{"formula": "ScAlN2", "sg": "P4/mmm", "xc": "PBEsol", "electron effective mass m* [m0]": 0.21}